Calculations on the (Nᵢ + Nᵢ) complex in wurtzite AlN (charge +1, spin 1/2, about C1 symmetry, nucleus: Al with 5 N at 1.78 to 2.28 Å, 2.28 Å from the atom with the most spin) with PBEsol on HSE06 geometries (remark: the isotropic part lacks core polarization) yield an isotropic hyperfine parameter a for ²⁷Al of 27.1 MHz and an axial part b of the aluminum-27 hyperfine interaction (A∥ = A_iso + 2b) of 1.77 MHz. Calculations on the (Zr_{Al} + Ge_{Al}) complex in alpha-Al₂O₃ (charge +1, spin 1/2, about C3 symmetry, nucleus: Al with 6 O at 1.82 to 2.03 Å, 3.76 Å from the atom with the most spin, mean of 3 alike) with PBEsol on HSE06 geometries (remark: this charge is never the stable one; the isotropic part lacks core polarization) yield an isotropic hyperfine parameter a for ²⁷Al of 10.1 MHz and an axial part b of the aluminum-27 hyperfine interaction (A∥ = A_iso + 2b) of 0.94 MHz.